First-principles data

Formula & Space group & Method & Energy of Ni²⁺'s ³T2 band [eV] & Energy of Ni²⁺'s ³T1(F) band [eV] & Energy of Ni²⁺'s ³T1(P) band [eV] \\
\hline
Zn3(AsO4)2 & P2_1/c & NEVPT2 & 0.88 & 1.54 & 3.19 \\
geikielite (MgTiO3) & R-3 & NEVPT2 & 1.00 & 1.69 & 3.30 \\